DFT results

Within r²SCAN, orthorhombic In3RhLa6 in Pnnm is found to have a mean Bader effective charge QB of La of 1.09 e, a mean Bader effective charge QB of Rh of -1.93 e and a mean Bader effective charge QB of In of -1.54 e.

Within r²SCAN, orthorhombic Ir2Ti2Sc in Cmcm is found to have a mean Bader effective charge QB of Sc of 1.52 e, a mean Bader effective charge QB of Ti of 1.06 e and a mean Bader effective charge QB of Ir of -1.82 e.